First-principles data

formula & system & theory & remark & quadrupole coupling C_Q of ¹⁷O [MHz] \\
\hline
a-InGaZnO$_4$ (cooling rate 270 K/ps) & O atom (bonded to 1 Ga and 3 Zn; 2.98 Å from the defect) at interstitial H (charge -1; as H on metal; nearest metals Zn at 1.7 Å, In at 1.8 Å, Zn at 2.9 Å, Ga at 3.2 Å and In at 3.4 Å) & HSE06 on r²SCAN geometries & such values missed their lab check; a learned potential made the glass; usually not the lowest form at this charge; includes a lasting rearrangement of the glass; the sign means little, as η is near 1 & 2.84 \\